First-principles data

magnesium manganese oxide (MgMnO₂) in P2₁/m; r²SCAN; shortest Mg–neighbor distance in the first coordination shell: 2.096 Å; maximum distance from Mg to its first-shell neighbors: 2.144 Å
MgScAl₆ intermetallic in P4/mmm, +1% biaxial strain in the (001) plane, other dimensions held; r²SCAN (remark: doubtful: the k-mesh, or the interpolation on it, may be too coarse); shortest Mg–neighbor distance in the first coordination shell: 2.904 Å; maximum distance from Mg to its first-shell neighbors: 2.926 Å
barium magnesium antimonide (Ba₂Mg₂Sb₃) in C2/m; HSE06; shortest Mg–neighbor distance in the first coordination shell: 2.828 Å; maximum distance from Mg to its first-shell neighbors: 3.008 Å
BaMg2Si2O7 in C2/c; r²SCAN; shortest Mg–neighbor distance in the first coordination shell: 1.952 Å; maximum distance from Mg to its first-shell neighbors: 2.201 Å
Cd₄Mg₃ZnS₂Te₆ in Cm; r²SCAN; shortest Mg–neighbor distance in the first coordination shell: 2.607 Å; maximum distance from Mg to its first-shell neighbors: 2.824 Å
MgHgZn₂TeSe₃ in Cm; HSE06; shortest Mg–neighbor distance in the first coordination shell: 2.567 Å; maximum distance from Mg to its first-shell neighbors: 2.761 Å